DFT results

compound & method & remark & electron Schottky barrier [eV] & hole Schottky barrier [eV] \\
\hline
MgRh on top of diamond (110) & r2SCAN with HSE06 band edges & this method failed its lab check & 4.00 & 1.30 \\
VN on top of c-BN (001) & r2SCAN with HSE06 band edges & this method failed its lab check & 3.62 & 2.16 \\
Fm-3m Ag(110) on Fddd RuAl2(001) & r2SCAN+rVV10 with HSE06 band edges & this method failed a lab check: a barrier's change between two metals on one substrate & 0.83 & -0.24 \\
ZrRh$_3$ on top of ZnO (10-10) & r2SCAN with HSE06 band edges & this method failed its lab check & -0.40 & 2.90 \\